ordered Ga0.5Al0.5P (Pmc21, No. 26)
functional: PET-OMat-S (machine-learned potential)
E_form: -0.52 eV per atom